Computed values

cubic CuCaSb in F-43m by DFT (PBEsol) -> density of electronic states g(E) within roughly 0.4 eV on either side of the Fermi level 0.083 states/eV per atom
hexagonal TiTa in P-6m2, 1 + 1 superlattice by DFT-LDA -> density of electronic states g(E) within roughly 0.4 eV on either side of the Fermi level 1.372 states/eV per atom
tetragonal Au<sub>2</sub>PdCuPt<sub>2</sub>Ti<sub>2</sub> in P-4m2, 2 + 2 superlattice by r2SCAN meta-GGA -> volume 15 A^3/atom
monoclinic SrBaSb<sub>4</sub> in Pm, 1 + 1 superlattice by r2SCAN meta-GGA -> computed bandgap 0.0 eV
tetragonal CdMgS<sub>2</sub> in I-42d by DFT (PBEsol) -> CBM effective mass 0.21 m0
monoclinic BaSiGe in P2/m, 1 + 1 superlattice by MS2 -> density of electronic states g(E) within roughly 0.4 eV on either side of the Fermi level 0.204 states/eV per atom
LaPtCuZn2 in P4/nmm by mBEEF -> density of electronic states g(E) within roughly 0.4 eV on either side of the Fermi level 0.549 states/eV per atom
tetragonal Cu<sub>3</sub>Ni<sub>4</sub>Mn in P4/mmm by PET-OMat-S (machine-learned potential) -> volume 11 A^3/atom